DFT results

compound, symmetry, system, method, electron work function [eV]
hexagonal ScRuGe(112̄1) slab, P6̄2m, "outermost layer RuGe, subsurface Sc", r2SCAN meta-GGA, 4.2